DFT results

* amorphous In-Zn-O with In:Zn = 1:2, metal atom (of those within 4 Å) whose 1s level changes most at interstitial H (charge +1): LAK ΔSCF on r2SCAN geometries (remark: not checked against measurements; a learned potential made the glass; without the cell's charged background, about 0.2 eV higher per unit of positive charge) mean In 3d core-level binding-energy shift over 4 In sites (relative to the In mean in the defect-free film) 0.23 eV, minimum In 3d core-level shift (CLS) across 4 In sites, referenced to the mean In binding energy in the defect-free film 0.00 eV, Eb(In 3d, highest of 4 In sites) − Eb(In 3d, defect-free film mean) 0.47 eV
* decomposition of adsorbed Ir(CH2CHCH2)(CO)3 to adsorbed Ir(CH2CHCH2)(CO)2 and adsorbed CO on Al/Ir-terminated IrAl(110): optB88-vdW//rev-vdW-DF2 (remark: the same calculation in rev-vdW-DF2 missed its lab check) reaction barrier measured from the adsorbed reactant 0.53 eV, transition-state energy referenced to the vapour-phase reactant -2.97 eV
* PtAl2 [No. 225], Pt_Al-V_Al pair: RPBE (remark: the same calculation in r2SCAN missed its lab check on diffusion in compounds; its lowest form is 2 × Al vacancy plus Pt interstitial; a lower path may exist) activation energy for migration 1.44 eV, Ea of diffusion including the defect formation energy, stoichiometric compound at 300 °C 5.01 eV, migration energy referenced to the lowest-energy metastable state on the migration path 0.78 eV
* HfF4 surface with (100) orientation, top Hf atom (originally bonded to 6 F) carrying 1 hfac (the surface has 1 F fewer), surface area of 1.52 nm² per cell: r2SCAN+rVV10 Bader net atomic charge (NAC) of Hf 2.90 e, total ligand charge from Bader analysis -0.62 e, displacement of the Hf atom away from the surface 0.02 Å, minimum bond length of the Hf atom to the surface 2.03 Å, remaining surface coordination of the Hf atom, ligands excluded 5
* polar orthorhombic (Pca21) HfO2, εxx = εyy = +2% referred to the polar phase's (001) plane, this phase's own lowest-energy orientation: GGA-PBEsol (remark: not checked against measurements) shortest axis of the pseudocubic unit cell 4.957 Å, intermediate pseudocubic lattice constant 5.118 Å, longest pseudocubic lattice parameter 5.333 Å
* amorphous InGaZnO4 with a low mass density of 5.24 g cm⁻³, O atom (neighbours Ga at 1.85 Å (which has 4 O), Ga at 2.12 Å (4 O), In at 2.17 Å (6 O), In at 2.30 Å (6 O); 2.81 Å from the defect) at an O vacancy holding one H (charge -1; as H on metal; the missing O was bonded to 2 Ga and 1 Zn; nearest metals Zn at 1.5 Å, Ga at 1.7 Å, Ga at 2.1 Å, In at 3.3 Å and In at 3.8 Å): HSE06 ΔSCF on r2SCAN geometries (remark: not checked against measurements; a learned potential made the glass; metals trap two of the electrons, and in HSE06 such forms are almost never as stable as charge +1; without the cell's charged background, about 0.2 eV higher per unit of positive charge) ΔBE(O 1s) relative to the O mean in the defect-free film -0.18 eV
* elementary step Si(CH3)2(CHCH2)* → Si(CH3)(CHCH2)* + CH3* on θ-CuAl2(001) with Al termination: rev-vdW-DF2 (remark: not checked against measurements) energy of reaction with all species adsorbed separately 0.02 eV
* 4H-SiC [No. 186], O interstitial defect, 4H polytype, -2 charge state, defect concentration 1×10²⁰ cm⁻³, free-carrier scattering neglected: PBEsol (partly with r2SCAN force constants) + T-matrix and Boltzmann transport (remark: the same calculation in r2SCAN missed its lab check on dopants that give free carriers; the defect's scattering is probably a little low) average defect scattering rate of 2 THz phonons from the force-constant difference alone 0.23 ns⁻¹, average defect scattering rate of 3 THz phonons from the force-constant difference alone 1.1 ns⁻¹, average defect scattering rate of 4 THz phonons from the force-constant difference alone 3.4 ns⁻¹, average defect scattering rate of 6 THz phonons from the force-constant difference alone 16 ns⁻¹, average defect scattering rate of 8 THz phonons from the force-constant difference alone 64 ns⁻¹, average defect scattering rate of 12 THz phonons from the force-constant difference alone 48 ns⁻¹